Calculated properties

| Formula | Symmetry | Method | Result |
|---|---|---|---|
| tetragonal Na2ZnSnS4 | - | r2SCAN+rVV10 | magnetization M 0.00 μ_B/atom |
| magnesium hafnium nitride (MgHfN2) | R-3m | r2SCAN+rVV10 | theoretical smallest direct gap 2.74 eV |